Simulation summary

orthorhombic VW2CN2 (Amm2), (010) surface, 4.3 Å slab; DFT (PBEsol); average distance from each atom to its closest neighbor 2.039 Å; height difference between the highest and lowest nuclei in the film 2.698 Å; shortest interatomic distance d_min 1.973 Å
dibismuth tritelluride (Bi2Te3), Sb substitutional on Te (Sb_Te) (6-fold site) in a sheet, 1-in-21 replacement; PET-OMat-S (machine-learned potential); substitution energy E_sub 1.10 eV
fcc cobalt metal, (311) surface, 13.8 Å slab; DFT (PBE) (remark: doubtful); DOS at EF 1.163 states/eV per atom
rhombohedral Hg3B2O6 (R-3c), atomically thin sheet, 1-layer; PBE+D3(BJ); electron effective mass 0.85 m_e
B2 FeCo (Pm-3m), (110) surface, 4.0 Å film; DFT-LDA; near-Fermi-level density of states (DOS, window half-width ≈ 0.2 eV) 0.796 states/eV per atom; degree of spin polarisation around EF -59.30 %; maximum atom-resolved spin moment 2.910 μB
orthorhombic LiGaSSe (Pmn21), (100) surface, 9.7 Å slab; DFT (PBE); IP 5.59 eV
trigonal ordered AlP0.5As0.5 (P3m1), (11-20) surface, 9.9 Å slab; vdW-DF-C09; conduction band minimum below the vacuum level 3.81 eV
rhombohedral HfSSe (R3m), atomically thin sheet, 4-layer slab; DFT (PBEsol) (remark: doubtful); IP 6.36 eV
WSSe, neutral missing W atom (v_W) in a sheet, 36 atoms/cell; DFT (PBEsol); distance between the outermost atomic planes 3.272 Å; average outward breathing displacement of the defect's nearest neighbours 0.005 Å; largest displacement of a host atom 0.086 Å
wurtzite ZnTe (P63mc), (11-20) surface, 8.7 Å film; DFT (PBEsol); IP 5.41 eV [observed: ZnTe (F-43m): ionisation energy = 5.79 eV]
tetrataenite (FeNi), (110) surface, 8.7 Å slab; r²SCAN+rVV10; total magnetic moment per atom 1.80 μ_B/atom
Ba2TiMnSb4 (I-4m2), (100) surface, 11.1 Å film; DFT (PBE) (remark: doubtful); work function φ 3.70 eV
orthorhombic MgSnSiO5 (Amm2); DFT (PBE) (remark: doubtful); hole conductivity effective mass (directional harmonic mean) 2.751 m_e
C14 Mg2Y (P63/mmc), Sr substituting for Y, 25% Sr; DFT-LDA; near-Fermi-level density of states (DOS, window half-width ≈ 0.4 eV) 1.008 states/eV per atom
monoclinic Ga5Al2PAs6 (Cm), Sn substitutional on Al (Sn_Al) (site 2 of 2), 1-in-6 replacement; DFT (PBE) (remark: doubtful); total spin magnetic moment of the cell 0.240 μB; maximum atom-resolved spin moment 0.030 μB
tetragonal K2TaNbO6 (P4/mmm), neutral missing K atom (v_K), 30 atoms/cell; DFT (PBE); average outward breathing displacement of the defect's nearest neighbours 0.024 Å; largest displacement of a host atom 0.102 Å
monoclinic MoVS3Te (Pm); PBE+D3(BJ); calculated electronic band gap 0.00 eV
tetragonal ordered Rb0.75Na0.25O3 (I-42m); SevenNet-l3i5 (machine-learned potential); E_f -0.62 eV atom⁻¹
Ta2Si (I4/mcm), (101) surface, 7.9 Å film; DFT (PBEsol); work function φ 3.91 eV
orthorhombic InAl2N3 (Cmc21), (110) surface, 14.7 Å slab; PW91 (remark: doubtful: it includes the strain energy of another functional's geometry); specific surface energy 1.94 J/m²
tetragonal strontium tin oxide (I4/mcm); rSCAN; electron effective mass 0.30 m_e
monoclinic Ag4AlIn3Te8 (C2); HSE06@PBE; calculated electronic band gap 1.11 eV
orthorhombic Pd2Au (Cmcm), (001) surface, 5.9 Å slab; DFT (PBEsol); work function φ 5.32 eV
NbAs (I41md); DFT (PBEsol); E_f -0.75 eV atom⁻¹